{"compound": "9R-BaGeO3", "method": "r²SCAN, of the electrons alone, at long wavelengths", "refractive index (RI)": 1.991, "Δn": 0.034, "expt.": "BaGeO3 (hexagonal): refractive index 1.678 (at 589 nm, least principal value)"}
{"compound": "TaO2I", "space_group": "#63", "method": "r²SCAN, of the electrons alone, at long wavelengths", "refractive index (RI)": 2.483, "Δn": 0.203}
{"compound": "Cu3P", "space_group": "Pm-3m", "method": "r²SCAN, of the electrons alone, at long wavelengths", "refractive index (RI)": 2.980, "Δn": 0.000}
{"compound": "Be2VO3F3", "space_group": "#5", "method": "LDA, of the electrons alone, at long wavelengths", "refractive index (RI)": 1.677, "Δn": 0.089}
{"compound": "wollastonite (CaSiO3)", "space_group": "P-1", "method": "r²SCAN, of the electrons alone, at long wavelengths", "refractive index (RI)": 1.645, "Δn": 0.015, "expt.": "refractive index 1.632 (wollastonite, at 589 nm, single listed value), size of the birefringence 0.014 (wollastonite, at 589 nm, gamma minus alpha)"}
{"compound": "Li4(BH4)Cl3", "space_group": "#185", "method": "r²SCAN, of the electrons alone, at long wavelengths", "refractive index (RI)": 1.556, "Δn": 0.008}
{"compound": "Li3AlF6", "space_group": "#146", "method": "r²SCAN, of the electrons alone, at long wavelengths", "refractive index (RI)": 1.397, "Δn": 0.002, "expt.": "Li3AlF6 (Pna21): refractive index 1.3714"}
{"compound": "Cs2NaGaP2", "space_group": "#72", "method": "r²SCAN, of the electrons alone", "refractive index (RI)": 2.462}
{"compound": "Cu2As3P", "space_group": "#2", "method": "r²SCAN, of the electrons alone, at long wavelengths", "refractive index (RI)": 4.280, "Δn": 0.411}
{"compound": "tetragonal scheelite BiVO4", "method": "r²SCAN, of the electrons alone, at long wavelengths", "refractive index (RI)": 2.542, "Δn": 0.202, "expt.": "BiVO4 (phase not stated): refractive index 2.45 (at 670 nm, mean index)"}
{"compound": "K5BiWO4", "space_group": "#166", "method": "r²SCAN, of the electrons alone, at long wavelengths", "refractive index (RI)": 2.160, "Δn": 0.236}
{"compound": "3R-CuAlO2", "method": "r²SCAN, of the electrons alone, at long wavelengths", "refractive index (RI)": 2.291, "Δn": 0.358}
{"compound": "NaAsF6", "space_group": "#149", "method": "r²SCAN, of the electrons alone, at long wavelengths", "refractive index (RI)": 1.364, "Δn": 0.001}
{"compound": "Ho2ZnTiO6", "space_group": "#14", "method": "PBEsol, of the electrons alone, at long wavelengths", "refractive index (RI)": 2.327, "Δn": 0.057}
{"compound": "Ba8Hf7TiO24", "space_group": "#12", "method": "r²SCAN, of the electrons alone, at long wavelengths", "refractive index (RI)": 2.123, "Δn": 0.002}
{"compound": "Cs2SiF6", "space_group": "#225", "method": "r²SCAN, of the electrons alone, at long wavelengths", "refractive index (RI)": 1.403, "Δn": 0.000, "expt.": "refractive index 1.3847 (at 589 nm)"}
{"compound": "K2NbO3(OH)", "space_group": "#1", "method": "r²SCAN, of the electrons alone, at long wavelengths", "refractive index (RI)": 1.917, "Δn": 0.225}
{"compound": "ramsayite (Na2Ti2Si2O9)", "method": "HSE06, of the electrons alone, at long wavelengths", "refractive index (RI)": 1.866, "Δn": 0.087, "expt.": "refractive index 2.01 (ramsayite, at 589 nm, single listed index)"}
{"compound": "α-Bi2Ti4O11", "method": "HSE06, of the electrons alone, at long wavelengths", "refractive index (RI)": 2.319, "Δn": 0.106}
{"compound": "RbCaF3", "space_group": "#221", "method": "r²SCAN, of the electrons alone, at long wavelengths", "refractive index (RI)": 1.442, "Δn": 0.000}
{"compound": "Na2TlAs", "space_group": "Fm-3m", "method": "r²SCAN, of the electrons alone", "refractive index (RI)": 5.374, "Δn": 0.000}
{"compound": "Na2W4O13", "space_group": "#5", "method": "r²SCAN, of the electrons alone, at long wavelengths", "refractive index (RI)": 2.009, "Δn": 0.350}
{"compound": "YVO4", "space_group": "#141", "method": "r²SCAN, of the electrons alone, at long wavelengths", "refractive index (RI)": 1.990, "Δn": 0.189, "expt.": "refractive index 2.1 (tetragonal, single crystal, average index), size of the birefringence 0.2225 (single crystal, at 633 nm, 298 K)"}
{"compound": "RbSrVO4", "space_group": "Cmcm", "method": "r²SCAN, of the electrons alone, at long wavelengths", "refractive index (RI)": 1.753, "Δn": 0.035}
{"compound": "BeB2Se4", "space_group": "#121", "method": "r²SCAN, of the electrons alone", "refractive index (RI)": 2.679, "Δn": 0.048}
{"compound": "Cu3In7Sn2S16", "space_group": "#25", "method": "r²SCAN, of the electrons alone, at long wavelengths", "refractive index (RI)": 2.913, "Δn": 0.073}
{"compound": "LiRhSe2", "space_group": "P-3m1", "method": "r²SCAN, of the electrons alone", "refractive index (RI)": 3.895, "Δn": 0.850}
{"compound": "Ga6S7", "space_group": "P3m1", "method": "r²SCAN, of the electrons alone, at long wavelengths", "refractive index (RI)": 2.378, "Δn": 0.380}
{"compound": "InF3", "space_group": "#167", "method": "r²SCAN, of the electrons alone, at long wavelengths", "refractive index (RI)": 1.491, "Δn": 0.016, "expt.": "refractive index 1.453 (at 589 nm)"}
{"compound": "Sc2Ge2O7", "space_group": "#122", "method": "r²SCAN, of the electrons alone, at long wavelengths", "refractive index (RI)": 2.096, "Δn": 0.001, "expt.": "Sc2Ge2O7 (C2/m): refractive index 1.847"}
{"compound": "Mn7CuSi13", "space_group": "#9", "method": "r²SCAN, of the electrons alone, at long wavelengths", "refractive index (RI)": 5.092, "Δn": 0.459}
{"compound": "RbVB2O6", "space_group": "#31", "method": "r²SCAN, of the electrons alone, at long wavelengths", "refractive index (RI)": 1.839, "Δn": 0.251}